Calculated properties

Formula	Symmetry	Method	Remark	E_f [eV atom⁻¹]
BSi2As	I-42d	r2SCAN	-	-0.10
Ti2Mg	I4/mmm	RPA@r²SCAN	-	0.03
GaAl3PAs3	Pm	r2SCAN	-	-0.61
CdHgSeTe	Pm	PBEsol	-	-0.31
GaAl3P2Sb2	Cm	HSE06	-	-0.43
Ti4ZrMo3C4	R3m	vdW-DF-cx	doubtful: it includes the strain energy of another functional's geometry	-0.46
ScHfAu2	Fm-3m	RPA@r²SCAN	-	-0.58
Ti3NbSi2	Cmmm	AM05	doubtful: it includes the strain energy of another functional's geometry	-0.63